Simulation summary

crystal; symmetry; system; functional; remark; result
monoclinic hafnia; -; C–La complex (C_O–La_Hf), charge +3, at a 3-fold site of O, C1 symmetry, atom: the defect's C, with 2 O and 2 Hf as neighbours; r2SCAN meta-GGA; -; "on-site IFC along the stiffest principal axis (rest of the lattice fixed) 52.0 eV/Å²; self-force constant along the middle principal axis with the rest of the lattice frozen 44.0 eV/Å²; self-force constant along the softest principal axis with the rest of the lattice frozen 11.8 eV/Å²"
wurtzite gallium nitride; P63mc; Fe–Li complex (Fe_Ga–Li_Ga), charge -2, Cs symmetry, atom: the defect's Li, with 4 N as neighbours; r2SCAN meta-GGA; -; "on-site IFC along the stiffest principal axis (rest of the lattice fixed) 5.97 eV/Å²; self-force constant along the middle principal axis with the rest of the lattice frozen 5.59 eV/Å²; self-force constant along the softest principal axis with the rest of the lattice frozen 5.21 eV/Å²"
cubic Sc2O3; Ia-3; Al on Sc's site next to a vacancy of O, charge +2, C1 symmetry, atom: the defect's Al, with 5 O as neighbours; r2SCAN meta-GGA; the structure may be metastable in r2SCAN; "on-site IFC along the stiffest principal axis (rest of the lattice fixed) 21.4 eV/Å²; self-force constant along the middle principal axis with the rest of the lattice frozen 17.4 eV/Å²; self-force constant along the softest principal axis with the rest of the lattice frozen 14.7 eV/Å²"
zircon (ZrSiO4); -; vacancy–H complex (V_Si–H_i), charge -3, C1 but nearly Cs symmetry, atom: the defect's H, with 1 O as neighbours; r2SCAN meta-GGA; -; "on-site IFC along the stiffest principal axis (rest of the lattice fixed) 41.7 eV/Å²; self-force constant along the middle principal axis with the rest of the lattice frozen 3.61 eV/Å²; self-force constant along the softest principal axis with the rest of the lattice frozen 0.75 eV/Å²; harmonic ZPE(H) − ZPE(D) 84 meV"
hexagonal La2O3; P-3m1; interstitial H next to interstitial O, charge -1, at a 6-fold site of O, C2h symmetry, atom: the defect's H, with 2 O and 6 La as neighbours; r2SCAN meta-GGA; the structure may be metastable in r2SCAN; "on-site IFC along the stiffest principal axis (rest of the lattice fixed) 5.93 eV/Å²; self-force constant along the middle principal axis with the rest of the lattice frozen 5.64 eV/Å²; self-force constant along the softest principal axis with the rest of the lattice frozen 4.11 eV/Å²; harmonic ZPE(H) − ZPE(D) 63 meV"